Crystal & Case & Theory & Remark & Result \\
\hline
the aqueous cleavage of the Si-C bond of Si(OH)3-CH2SiH3 (a cluster model of SiC or SiCO) by F⁻ & 4 further explicit waters, etchant at 1 mol/L, associative path & LC-ωPBE-D3(BJ)/SMD//B3LYP-D4 & this method missed its lab check & ΔG‡ at 25 °C (maximum rise in G from the reactants or any prior minimum) 155.4 kJ mol⁻¹; log10 of the pseudo-first-order Eyring rate constant per bond in s⁻¹ at 25 °C and 1 mol/L etchant -14.4 \\
the aqueous cleavage of the Ge-O bond of GeH(GeH3)2-OH (a cluster model of germanium) by HF with H3O⁺ & 3 further explicit waters, etchant at 1 mol/L, its parts already together, associative path & PBE0-D3(BJ)/SMD//B3LYP-D4 & this method missed its lab check; rough, as its top isn't a saddle & ΔG‡ at 25 °C (maximum rise in G from the reactants or any prior minimum) 17.8 kJ mol⁻¹; decadic logarithm of the Eyring–Polanyi rate per bond in s⁻¹ at 25 °C with the pre-formed etchant complex at 1 mol dm⁻³ 9.7 \\
the aqueous cleavage of the Si-O bond of Si(OH)3-OSiH3 (a cluster model of SiO2) by HF & no further explicit waters, etchant at 1 mol/L, an alternative to the lowest path found, associative path & DLPNO-CCSD(T)/CBS//B3LYP-D4 plus ωB97M-V/SMD solvation & this method missed its lab check & ΔG‡ at 25 °C (maximum rise in G from the reactants or any prior minimum) 107.4 kJ mol⁻¹ \\
Si-O bond breaking by H3PO4(aq) in a cluster model of HSQ (SiH2(OSiH3)-OSiH3) & plus 3 explicit H2O, etchant conc. 1 M, proceeding associatively on a path other than the lowest found & PBE0-D3(BJ)/SMD//B3LYP-D4 & this method missed its lab check & ΔG‡ at 25 °C (maximum rise in G from the reactants or any prior minimum) 69.0 kJ mol⁻¹ \\
aqueous GeF3-OGe(OH)3 + F⁻ reaction (Ge–O cleavage, GeO2 cluster model) & plus 3 explicit H2O, etchant conc. 1 M, proceeding associatively on a path other than the lowest found & LC-ωPBE-D3(BJ)/SMD//B3LYP-D4 & this method missed its lab check; rough, as a constrained structure stands in for a saddle & ΔG‡ at 25 °C (maximum rise in G from the reactants or any prior minimum) 36.5 kJ mol⁻¹ \\
aqueous reaction Si(NH2)3-OSiH3 + H2O (Si-O bond cleavage, silicon oxynitride cluster model) & neat H₂O, 3 added explicit H₂O, associative route other than the lowest-lying one located & r2SCAN-D4/SMD//B3LYP-D4 & this method missed its lab check & ΔG‡ at 25 °C (maximum rise in G from the reactants or any prior minimum) 83.5 kJ mol⁻¹ \\
splitting of Ge(OH)3-Cl at the Ge-Cl bond by F⁻ under aqueous conditions & with 3 extra explicit water molecules and 1 M etchant, via an associative route & LC-ωPBE-D3(BJ)/SMD//B3LYP-D4 & this method missed its lab check & ΔG‡ at 25 °C (maximum rise in G from the reactants or any prior minimum) 30.6 kJ mol⁻¹; log10 of the pseudo-first-order Eyring rate constant per bond in s⁻¹ at 25 °C and 1 mol/L etchant 7.4 \\
the aqueous cleavage of the Si-N bond of Si(OH)-NH at a corner of the cage Si4(NH)6, whose other corners bear H (a cluster model of silicon nitride) by HF & 3 further explicit waters, etchant at 1 mol/L, an alternative to the lowest path found, associative path & r2SCAN-D4/SMD//B3LYP-D4 & this method missed its lab check; ωB97M-V's Si-N barriers are far below those from measured etch rates & ΔG‡ at 25 °C (maximum rise in G from the reactants or any prior minimum) 46.4 kJ mol⁻¹ \\
breaking of the Si-N bond by HF2⁻(aq) in SiN_x modeled as the cluster Si(NH2)(OH)2-NH2 & with 3 extra explicit water molecules and 1 M etchant, via an associative route & LC-ωPBE-D3(BJ)/SMD//B3LYP-D4 & this method missed its lab check; ωB97M-V's Si-N barriers are far below those from measured etch rates & ΔG‡ at 25 °C (maximum rise in G from the reactants or any prior minimum) 41.3 kJ mol⁻¹; log10 of the pseudo-first-order Eyring rate constant per bond in s⁻¹ at 25 °C and 1 mol/L etchant 5.6 \\
H2SO4-facilitated splitting of the Si–N linkage of Si(NH2)3-NHSiH3 (a molecular model of silicon nitride) by water in aqueous media & 3 additional explicit water molecules, 1 M preassociated etchant, associative pathway & PBE0-D3(BJ)/SMD//B3LYP-D4 & this method missed its lab check; probably overstates the barrier, as another protonated group would leave first; another path, with a much lower barrier, may be taken instead; ωB97M-V's Si-N barriers are far below those from measured etch rates & ΔG‡ at 25 °C (maximum rise in G from the reactants or any prior minimum) 42.5 kJ mol⁻¹; decadic logarithm of the Eyring–Polanyi rate per bond in s⁻¹ at 25 °C with the pre-formed etchant complex at 1 mol dm⁻³ 5.4 \\
W-O bond breaking by H3PO4(aq) in WO3 modeled as a WO2(OH)-OWO2OH cluster & microsolvated by 3 additional H2O, etchant at 1 M, associative route (new group binds the metal first), not the lowest identified & PBE0-D3(BJ)/SMD//B3LYP-D4 & this method missed its lab check; the metal has fewer neighbors than in many solids, so may react far more easily than its film; the metal may hold too few waters; ωB97M-V's barriers on metals are below measured ones; forms with a further bridge, which can be much lower, were left out & ΔG‡ at 25 °C (maximum rise in G from the reactants or any prior minimum) 30.8 kJ mol⁻¹ \\
aqueous cleavage of the Si-C bond of Si(OH)3-CH=CH2 (a cluster model of a low-k film, as made or after a plasma) by HF & with 3 extra explicit water molecules and 1 M etchant, via an associative route & LC-ωPBE-D3(BJ)/SMD//B3LYP-D4 & this method missed its lab check & ΔG‡ at 25 °C (maximum rise in G from the reactants or any prior minimum) 140.7 kJ mol⁻¹; log10 of the pseudo-first-order Eyring rate constant per bond in s⁻¹ at 25 °C and 1 mol/L etchant -11.9 \\
aqueous cleavage of the Si-H bond of Si(SiH3)(NH2)(OH)-H (a cluster model of silicon with nitrogen) by OH⁻ & with 3 extra explicit water molecules and 1 M etchant, via an associative route & r2SCAN-D4/SMD//B3LYP-D4 & this method missed its lab check & ΔG‡ at 25 °C (maximum rise in G from the reactants or any prior minimum) 47.7 kJ mol⁻¹; log10 of the pseudo-first-order Eyring rate constant per bond in s⁻¹ at 25 °C and 1 mol/L etchant 4.4 \\
H3O⁺-assisted hydrolysis of Si(GeH3)(OH)2–GeH3 (a cluster mimicking SiGe) at the Si–Ge bond in water & plus 3 explicit H2O, etchant conc. 1 M, proceeding associatively on a path other than the lowest found & r2SCAN-D4/SMD//B3LYP-D4 & this method missed its lab check; a structure keeps a stray imaginary mode; probably too high, as the hydronium must stay beside the bond; ωB97M-V's barriers for Ge and SiGe are far above those from measured etch rates & ΔG‡ at 25 °C (maximum rise in G from the reactants or any prior minimum) 121.8 kJ mol⁻¹ \\
aqueous cleavage of the Hf-O bond of Hf(OH)3-OZr(OH)3 (a cluster model of doped or mixed HfO2) by acid hydrolysis with H3O⁺ & hydrolysis in 1 M etchant with 3 extra explicit solvent waters & ωB97M-V/C-PCM//B3LYP-D4 & this method missed its lab check; the metal has fewer neighbors than in many solids, so may react far more easily than its film; the metal may hold too few waters; ωB97M-V's barriers on metals are below measured ones; forms with a further bridge, which can be much lower, were left out & ΔG‡ at 25 °C (maximum rise in G from the reactants or any prior minimum) 88.9 kJ mol⁻¹; log10 of the pseudo-first-order Eyring rate constant per bond in s⁻¹ at 25 °C and 1 mol/L etchant -2.8 \\
Ge wet-etch step modeled by Ge-Ge cleavage of the GeH(GeH3)(OH)-GeH3 cluster with HF in water & explicit solvation by 3 further H2O, 1 mol dm⁻³ etchant, direct mechanism involving no adduct, as an alternative to the lowest route found & PBE0-D3(BJ)/SMD//B3LYP-D4 & this method missed its lab check; ωB97M-V's barriers for Ge and SiGe are far above those from measured etch rates & ΔG‡ at 25 °C (maximum rise in G from the reactants or any prior minimum) 139.1 kJ mol⁻¹ \\
H3PO4-facilitated splitting of the B(OH)2-OSi(OH)3 cluster (borosilicate glass model) at its B-O linkage by a water molecule in aqueous medium & with 3 extra explicit water molecules and 1 M etchant, via an associative route & PBE0-D3(BJ)/SMD//B3LYP-D4 & this method missed its lab check & ΔG‡ at 25 °C (maximum rise in G from the reactants or any prior minimum) 50.5 kJ mol⁻¹; log10 of the pseudo-first-order Eyring rate constant per bond in s⁻¹ at 25 °C and 1 mol/L etchant 3.9 \\
Si–Si bond hydrolysis by liquid water at the (100)-like SiH2-Si edge site of the H-terminated Si10 cage cluster & direct pathway with no adduct intermediate, in pure water, 3 extra water molecules treated explicitly & ωB97M-V/SMD//B3LYP-D4 & this method missed its lab check; rough, as its top isn't a saddle & ΔG‡ at 25 °C (maximum rise in G from the reactants or any prior minimum) 121.6 kJ mol⁻¹; log₁₀(k_TST/s⁻¹) per bond (pure H₂O, 25 °C) -8.5 \\
oxidative attack of H2O2 together with HCl on the Si–Si bond of the silicon model cluster SiH2(SiH3)-SiH3 in water & one-step oxidation mechanism, with 3 additional explicit waters, etchant as a preformed complex at 1 M & PBE0-D3(BJ)/SMD//B3LYP-D4 & this method missed its lab check & ΔG‡ at 25 °C (maximum rise in G from the reactants or any prior minimum) 126.0 kJ mol⁻¹; decadic logarithm of the Eyring–Polanyi rate per bond in s⁻¹ at 25 °C with the pre-formed etchant complex at 1 mol dm⁻³ -9.3 \\
the aqueous cleavage of the Si-O bond of Si(OSiH3)(OH)2-OSiH3 (a cluster model of SiO2) by HF with acetic acid & 3 further explicit waters, etchant at 1 mol/L, its parts already together, associative path & r2SCAN-D4/SMD//B3LYP-D4 & this method missed its lab check & ΔG‡ at 25 °C (maximum rise in G from the reactants or any prior minimum) 45.8 kJ mol⁻¹; decadic logarithm of the Eyring–Polanyi rate per bond in s⁻¹ at 25 °C with the pre-formed etchant complex at 1 mol dm⁻³ 4.8 \\
oxidation of the Ge–H bond in the Ge cluster model Ge(GeH3)2F-H by peracetic acid in aqueous solution & 3 additional H2O treated explicitly, etchant at 1 mol dm⁻³, oxidation in one elementary step as an alternative to the lowest route found & ωB97M-V/SMD//B3LYP-D4 & this method missed its lab check; probably too high, as this functional overestimates saddles with a long O-O bond; ωB97M-V's barriers for Ge and SiGe are far above those from measured etch rates & ΔG‡ at 25 °C (maximum rise in G from the reactants or any prior minimum) 128.8 kJ mol⁻¹ \\
water attack on SiH2(GeH3)–H (molecular model of SiGe) with Si–H bond scission in the aqueous phase & direct pathway with no adduct intermediate, in pure water, 3 extra water molecules treated explicitly & ωB97M-V/SMD//B3LYP-D4 & this method missed its lab check & ΔG‡ at 25 °C (maximum rise in G from the reactants or any prior minimum) 130.4 kJ mol⁻¹; log₁₀(k_TST/s⁻¹) per bond (pure H₂O, 25 °C) -10.1 \\
HF-assisted hydrolysis of the Si–O bond in Si(OSiH3)2(CH3)-OSiH3 (a low-k organosilicate cluster model) in aqueous solution & plus 3 explicit H2O, etchant conc. 1 M, proceeding associatively on a path other than the lowest found & ωB97M-V/SMD//B3LYP-D4 & this method missed its lab check & ΔG‡ at 25 °C (maximum rise in G from the reactants or any prior minimum) 106.6 kJ mol⁻¹ \\
aqueous cleavage of the Si-H bond of Si(OSiH3)(SiH3)(OH)-H (a cluster model of silicon with oxygen) by OH⁻ & plus 3 explicit H2O, etchant conc. 1 M, proceeding associatively on a path other than the lowest found & r2SCAN-D4/SMD//B3LYP-D4 & this method missed its lab check & ΔG‡ at 25 °C (maximum rise in G from the reactants or any prior minimum) 40.3 kJ mol⁻¹ \\
B-O bond breaking by OH⁻(aq) in B2O3 modeled as a B(OH)2-OB(OH)2 cluster & with 3 extra explicit water molecules and 1 M etchant, via an associative route & r2SCAN-D4/SMD//B3LYP-D4 & this method missed its lab check & ΔG‡ at 25 °C (maximum rise in G from the reactants or any prior minimum) 39.1 kJ mol⁻¹; log10 of the pseudo-first-order Eyring rate constant per bond in s⁻¹ at 25 °C and 1 mol/L etchant 5.9 \\
the aqueous oxidation of the Si-Si bond of Si(OH)3-SiH3 (a cluster model of silicon) by HO2⁻ & 1 further explicit water, etchant at 1 mol/L, multistep oxidation & ωB97M-V/C-PCM//B3LYP-D4 & this method missed its lab check; with so few waters the separated reactants lie too high, so the etchant seems too reactive & ΔG‡ at 25 °C (maximum rise in G from the reactants or any prior minimum) 25.8 kJ mol⁻¹; log10 of the pseudo-first-order Eyring rate constant per bond in s⁻¹ at 25 °C and 1 mol/L etchant 8.3 \\
wet-etch step in which HF and H3O⁺ in water jointly break the Zr-O bond of the ZrO2 cluster model ZrF3-OZr(OH)3 & 3 additional explicit water molecules, 1 M preassociated etchant, incoming ligand binds to the metal first & ωB97M-V/C-PCM//B3LYP-D4 & this method missed its lab check; the metal has fewer neighbors than in many solids, so may react far more easily than its film; the metal may hold too few waters; ωB97M-V's barriers on metals are below measured ones; forms with a further bridge, which can be much lower, were left out & ΔG‡ at 25 °C (maximum rise in G from the reactants or any prior minimum) 66.4 kJ mol⁻¹; decadic logarithm of the Eyring–Polanyi rate per bond in s⁻¹ at 25 °C with the pre-formed etchant complex at 1 mol dm⁻³ 1.2 \\
Ti-O bond breaking by H3PO4(aq) in TiO2 modeled as a Ti(OH)2F-OTi(OH)3 cluster & microsolvated by 3 additional H2O, etchant at 1 M, associative route (new group binds the metal first), not the lowest identified & ωB97M-V/SMD//B3LYP-D4 & this method missed its lab check; rough, as a constrained structure stands in for a saddle; the metal has fewer neighbors than in many solids, so may react far more easily than its film; the metal may hold too few waters; ωB97M-V's barriers on metals are below measured ones; forms with a further bridge, which can be much lower, were left out & ΔG‡ at 25 °C (maximum rise in G from the reactants or any prior minimum) 57.0 kJ mol⁻¹ \\
NH3-facilitated splitting of the Si–N linkage of Si(OH)3-NH2 (a molecular model of silicon nitride) by water in aqueous media & with 3 extra explicit water molecules and 1 M etchant, via an associative route & ωB97M-V/C-PCM//B3LYP-D4 & this method missed its lab check; ωB97M-V's Si-N barriers are far below those from measured etch rates & ΔG‡ at 25 °C (maximum rise in G from the reactants or any prior minimum) 53.7 kJ mol⁻¹; log10 of the pseudo-first-order Eyring rate constant per bond in s⁻¹ at 25 °C and 1 mol/L etchant 3.4 \\
In-Sb bond breaking by HBr(aq) in InSb modeled as an InCl2(H2O)-SbH2 cluster & 3 additional explicit water molecules, 1 M preassociated etchant, incoming ligand binds to the metal first & ωB97M-V/C-PCM//B3LYP-D4 & this method missed its lab check; the metal has fewer neighbors than in many solids, so may react far more easily than its film; the metal may hold too few waters; ωB97M-V's barriers on metals are below measured ones & ΔG‡ at 25 °C (maximum rise in G from the reactants or any prior minimum) 87.7 kJ mol⁻¹; decadic logarithm of the Eyring–Polanyi rate per bond in s⁻¹ at 25 °C with the pre-formed etchant complex at 1 mol dm⁻³ -2.6 \\
the aqueous cleavage of the Ga-As bond of GaCl2(H2O)-AsH2 (a cluster model of GaAs) by OH⁻ & 3 further explicit waters, etchant at 1 mol/L, an alternative to the lowest path found, hydrolysis & ωB97M-V/C-PCM//B3LYP-D4 & this method missed its lab check; the metal has fewer neighbors than in many solids, so may react far more easily than its film; the metal may hold too few waters; ωB97M-V's barriers on metals are below measured ones & ΔG‡ at 25 °C (maximum rise in G from the reactants or any prior minimum) 152.0 kJ mol⁻¹ \\
the aqueous cleavage of the Si-Si bond of SiH2-SiH2 in the ring SiH2(SiH2)4 (a cluster model of amorphous silicon) by F⁻ & 3 further explicit waters, etchant at 1 mol/L, associative path & r2SCAN-D4/SMD//B3LYP-D4 & this method missed its lab check & ΔG‡ at 25 °C (maximum rise in G from the reactants or any prior minimum) 77.4 kJ mol⁻¹; log10 of the pseudo-first-order Eyring rate constant per bond in s⁻¹ at 25 °C and 1 mol/L etchant -0.8 \\